DFT results

1. Si(111) capped by a monolayer of H, one on each topmost Si, etch step (*Si)2SiF2 + HF(g) + HF(g) → (*Si)SiF3 + *SiH + HF(g) (HF breaking the Si-Si back bond, with a second HF as the proton's relay; once the site has reacted with 1 HF), simulation cell with a 1.15 nm² cross-section parallel to the surface: ωB97M-V//r²SCAN+rVV10 with a CCSD(T) cluster correction (remark: r2SCAN+rVV10 missed its lab check on barriers) reaction barrier with respect to the adsorbed reactant 1.79 eV, energy of the transition state relative to the isolated reactants 1.17 eV, reverse barrier from the adsorbed products 2.65 eV
2. non-crystalline SiO2 with 4.1 surface OH per nm², reaction O-H* + SiMe3(NC4H8) → O-SiMe2(NC4H8)* + CH4 (first ligand exchange), cell cross-section 1.45 nm² parallel to the surface: HSE06-D3(BJ)//r²SCAN+rVV10 (remark: r2SCAN+rVV10 missed its lab check on barriers; a barrierless path may exist; one patch of a glass that a learned potential made; the reference surface relaxed to a lower form) activation energy with respect to the adsorbed reactant 1.64 eV, apparent activation energy (TS relative to the separated reactants) 0.42 eV, reverse barrier from the adsorbed products 2.35 eV